First-principles data

With r2SCAN+rVV10, we obtain for the etch step H(g) → H (on the site's neighbour Si), with the surface's Si-Si parted (the first reaction of H• near the Si-Si back bond of (*Si)2(*SiH)SiH; biaxially strained by -2%) on (2×1) Si(100) with one hydrogen atom chemisorbed on each atom of the surface dimers (cell area 1.14 nm²) a d(Si–H) of the new bond in the product of 1.52 Å.

With optB88-vdW//rev-vdW-DF2, we obtain for hydrogen transfer to the surface (SiH$_{3}$CH$_{3}$* → SiH$_{2}$CH$_{3}$* + H*) on tetragonal MoSi$_{2}$(112) with Si termination and an initial Si adatom density of 16.9 nm⁻² (supercell area of 1.24 nm²) (remark: the same calculation in rev-vdW-DF2 missed its lab check on clean surfaces' barriers; the layer has a lower arrangement that the search missed; the surface itself rearranges; counts from the reactant's rearranged layer) a transition-state energy relative to the gas-phase reactant of -0.09 eV and a difference in gas-referenced transition-state energy between the covered and clean surfaces (covered − clean) of -0.17 eV.

Calculations on the V_Pt–P complex in PtAl$_{2}$ in Fm-3m with PBEsol on rescaled r2SCAN geometries (remark: not checked against measurements; the lowest interstitial has a host atom off its site, which may take a high barrier to reach; in the undisturbed crystal it would dissolve less, bind to vacancies much more strongly and perhaps move faster) yield a log₁₀(N$_{vac}$/N$_{host}$) for a trapped P fraction of 0.5 at T = 100 °C of -30.9, a log₁₀(N$_{vac}$/N$_{host}$) for a trapped P fraction of 0.5 at T = 400 °C of -17.0 and a log₁₀(N$_{vac}$/N$_{host}$) for a trapped P fraction of 0.5 at T = 800 °C of -10.6.

With PBEsol on HSE06 geometries, we obtain for F on O's site next to Si on La's site in hexagonal La2O3 in P-3m1 (charge +1, spin 1/2, on the O site with 6 La at a mean 2.73 Å, about C1 symmetry, nucleus: La with 7 O at 2.34 to 2.79 Å, 3.85 Å from the atom with the most spin) (remark: this charge is never the stable one; the cell is far too small for this state) a Voronoi spin population of the atom of 0.009 electrons.

Calculations on the reaction Ir(CH2CHCH2)3* → Ir(CH2CHCH2)2* + CH2CHCH2* on Ir(111) precovered with 5.6 NH per nm² (1.61 nm² cell) with r2SCAN+rVV10//rev-vdW-DF2 (remark: the same calculation in rev-vdW-DF2 missed its lab check on clean surfaces' barriers; the layer has a lower arrangement that the search missed; the search may have missed a lower arrangement of the layer; any barrier to entering the layer is left out; no saddle, and the path may rise further) yield an E$_{max}$(proposed path) − E(gas-phase reactant) of -0.40 eV.

Calculations on the reaction N-SiHCl2* + NH2 → N-SiHCl(NH2)* + Cl (ligand's substitution by a radical; following N-H* + SiHCl3 → N-SiHCl2* + HCl; the grafted Si is bonded to one NH of the surface) on β-Si3N4(0001) with 6.0 NH2 and 6.0 NH per nm² (1.50 nm² cell) with r2SCAN+rVV10 (remark: not checked against measurements) yield a reaction energy from separated reactants to separated products of 0.23 eV, a reaction energy excluding product desorption (separated reactants to adsorbed products) of -1.03 eV and a desorption energy of the gas-phase product of 1.26 eV.

With LDA, we obtain for vacancy-compensated Sc-doped Pca2₁ HfO$_{2}$, Sc on 6.25% of cation sites and vacancies on 1.56% of O sites (on a (111) polar-phase template at +3% epitaxial strain, in its own energetically favored orientation, one Hf$_{30}$Sc$_{2}$O$_{63}$ quasirandom configuration) (remark: not checked against measurements) a shortest axis of the pseudocubic unit cell of 5.036 Å, a b$_{pc}$ (a$_{pc}$ ≤ b$_{pc}$ ≤ c$_{pc}$) of 5.060 Å and a longest edge of the pseudocubic cell of 5.235 Å.

Calculations on ZnS in the flat-layer P6_3/mmc-type hexagonal structure (planarity imposed), 41.7% of cation sites occupied by Mg (fully relaxed, single Zn$_{28}$Mg$_{20}$S$_{48}$ SQS) with r2SCAN+rVV10 yield a mean Zn charge state from Bader partitioning, positive for electron loss of 1.01 e, a mean Mg charge state from Bader partitioning, positive for electron loss of 1.69 e and a mean S charge state from Bader partitioning, positive for electron loss of -1.29 e.

Calculations on an O atom (bonded to N, and to Hf of the surface) of intact adsorbed N2O on hydroxylated (001) face of monoclinic-phase HfO$_{2}$ bearing 7.6 bridging OH groups per square nanometer (surface coverage 0.95 nm⁻²) with HSE06 ΔSCF on r2SCAN+rVV10 geometries (remark: not checked against measurements; less sure, as electrons probably drifted into a level that the hole pulls down) yield an O 1s binding energy shift relative to O bonded to N in gas-phase N$_{2}$O of -0.76 eV.

Calculations on outward P diffusion at CoSi$_{2}$(110) (Co/Si termination) (absorbed P (up to 2.15 Å deep) to adsorbed, each in its lowest-energy site, 1.2 atoms/nm²) with rev-vdW-DF2 (remark: not checked against measurements; the saddle leads to a state with a displaced host atom; not the effective barrier, as the route passes a lower minimum that would trap the atom) yield an energy of the saddle point relative to the starting site, without zero-point energy of 0.08 eV.

Calculations on a Zn atom (bonded to 4 O; 3.67 Å from the defect) at interstitial H (charge -1; as H on metal; nearest metals Zn at 1.7 Å, Zn at 1.7 Å, Zn at 2.6 Å, In at 2.6 Å and In at 3.3 Å) in a-InZnO (In:Zn = 1:5) with r²SCAN (remark: not checked against measurements; a learned potential made the glass; usually not the lowest form at this charge; without the cell's charged background, about 0.2 eV higher per unit of positive charge; with the core hole its sign may differ) yield a Zn 1s XPS binding energy shift (initial-state approximation) referenced to the mean of all Zn sites in the defect-free film of -0.23 eV and a ΔE$_{B}$(Zn 1s, initial state) with respect to the same site in the defect-free cell of 0.06 eV.

Calculations on an O atom (bonded to 1 Ga and 3 Zn at 1.84 to 2.28 Å) in a-GaZnO (Ga:Zn = 1:2) (pristine, quenched model 3) with HSE06 on r2SCAN geometries (remark: such values missed their lab check; a learned potential made the glass) yield a NQCC C_Q for ¹⁷O of 2.57 MHz.

With r2SCAN-D4//ωB97X-D3(BJ), we obtain for the gas-phase reaction W(OH)2Cl4 + H2O → W(OH)3Cl3 + HCl (remark: the same calculation in ωB97M-V missed its lab check on activation energies) an enthalpy of the singlet transition state relative to the separated reactants at 298 K of 54.1 kJ/mol.

Calculations on the reaction W(CH3)6* → W(CH2)(CH3)5* + H* on Si-terminated tetragonal WSi2(112) precovered with 4.8 I per nm² (1.24 nm² cell) with optB88-vdW//rev-vdW-DF2 (remark: the same calculation in rev-vdW-DF2 missed its lab check on clean surfaces' barriers; the surface itself rearranges; the layer rearranges into a higher form than its reference, and a lower one may exist; a lower path, on which other bonds change too, may exist; only an estimate, as no saddle converged) yield a transition-state energy relative to the adsorbed reactant of 2.46 eV and a transition-state energy relative to the gas-phase reactant of 1.94 eV.

With PBEsol on r2SCAN geometries, we obtain for Mn replacing B in TaB$_{2}$ in P6/mmm (remark: not checked against measurements) a defect formation energy of dissolved Mn, chemical potentials fixed by bulk Mn and bulk B of 1.28 eV.

Calculations on the aqueous cleavage of the Si-N bond of SiH(OH)2-NHSiH3 (a cluster model of silicon nitride) by HF with H3PO4 (3 further explicit waters, etchant at 1 mol/L, its parts already together, associative path) with B3LYP-D4/C-PCM (remark: this method missed its lab check; ωB97M-V's Si-N barriers are far below those from measured etch rates) yield a rise in G at 25 °C evaluated between the same two points as the ωB97M-V barrier of 37.4 kJ/mol.

With r²SCAN, we obtain for an O atom (bonded to 2 In and 1 Ga; 3.04 Å from the defect) at an O vacancy holding two H (charge +2; as one H on metal and a hydroxyl; the missing O was bonded to 3 In and 1 Zn; nearest metals Zn at 1.9 Å, In at 2.1 Å, In at 2.2 Å, Ga at 3.7 Å and In at 3.8 Å) in a-In–Ga–Zn–O with cation ratio In:Ga:Zn = 2:1:2 (remark: not checked against measurements; a learned potential made the glass; without the cell's charged background, about 0.2 eV higher per unit of positive charge; with the core hole its sign may differ) an O 1s XPS binding energy shift (initial-state approximation) referenced to the mean of all O sites in the defect-free film of 0.29 eV and a ΔE$_{B}$(O 1s, initial state) with respect to the same site in the defect-free cell of 0.01 eV.

Calculations on an O atom (bonded to 2 In and 2 Zn; 2.91 Å from the defect) at an O vacancy holding two H (charge 0; as two H on metals; the missing O was bonded to 2 In and 1 Zn; nearest metals Zn at 1.9 Å, In at 2.2 Å, In at 2.4 Å, Zn at 3.2 Å and In at 3.4 Å) in a-InZnO (In:Zn = 5:1) with r²SCAN (remark: not checked against measurements; a learned potential made the glass; the structure isn't a minimum in HSE06; with the core hole its sign may differ) yield an O 1s XPS binding energy shift (initial-state approximation) referenced to the mean of all O sites in the defect-free film of 0.08 eV and a ΔE$_{B}$(O 1s, initial state) with respect to the same site in the defect-free cell of 0.40 eV.

With ωB97M-V/SMD//B3LYP-D4 with no outer waters, we obtain for the [Cu(NH$_{3}$)$_{2}$(H$_{2}$O)$_{4}$]³⁺ complex in water (octahedrally coordinated, triplet spin state) a Wiberg bond index between Cu and coordinated ammonia of 0.37, a lowest Cu–O(H2O) WBI of 0.16 and a highest Wiberg bond index (WBI) between Cu and a coordinated water molecule of 0.24.

Calculations on Ga on B's site beside an adatom of H in free-standing monolayer h-BN with HSE (remark: depends on the cell's size; not checked against measurements) yield a pairing energy for neutral pair from neutral constituents (isolated defects minus complex) of 1.85 eV.

Calculations on the first transition state for cleavage of the Si-N bond in the silicon nitride cluster model Si(OH)F$_{2}$-NHSiH$_{3}$ by aqueous H$_{2}$F$_{3}$⁻ (3 further explicit waters, etchant at 1 mol/L, associative path; at this point: Si-F forms) with ωB97M-V/SMD//B3LYP-D4 yield a Si(central)–N(leaving) Wiberg index of 0.81, a charge of the central Si in Knizia's intrinsic atomic orbital scheme of 1.96 e, an IAO charge on the leaving N of -1.20 e and a bond order (Wiberg) of the nascent Si–F bond of 0.18.

With ωB97M-V/SMD//B3LYP-D4, we obtain for the first transition state in the aqueous oxidation of the Si-Si bond of Si(OH)3-SiH2CH3 (a cluster model of carbon-doped silicon) by HO2⁻ (3 further explicit waters, etchant at 1 mol/L, multistep oxidation; at this point: Si-O forms) a Si-Si Wiberg bond order (bond to the leaving group) of 0.88, a charge of the central Si in Knizia's intrinsic atomic orbital scheme of 1.49 e, an IAO charge on the leaving Si of 0.53 e and a bond order (Wiberg) of the nascent Si–O bond of 0.23.

With r2SCAN+rVV10, we obtain for one adsorbed Fe atom on an W(100) substrate (remark: the slab's magnetism may be an artefact) a shortest adatom–W bond length at the global-minimum site of 2.53 Å, a vertical adatom height in the most favourable adsorption site, referenced to the clean surface's outermost atom of 1.35 Å, a QTAIM (Bader) charge at the minimum-energy site of -0.19 e and a magnitude of the Hirshfeld atomic spin population N↑ − N↓ of the adatom at the minimum-energy site of 3.13 μ_B.

With GGA-PBEsol, we obtain for tetragonal (P42/nmc) HfO2 with Sr on 6.25% of the cation sites and Mo on 6.25% of the cation sites (stress-free, one quasi-random Hf28Sr2Mo2O64 cell) (remark: the same calculation in r2SCAN+rVV10 missed its lab check; the tetragonal cell is distorted, and is tetragonal only on average) a mean static relative permittivity at constant strain of 33.6, a lowest eigenvalue of the clamped static dielectric tensor of 26.1, a middle eigenvalue of the static dielectric tensor at fixed strain of 33.0 and a maximum principal value of the clamped static dielectric tensor (constant strain) of 41.8.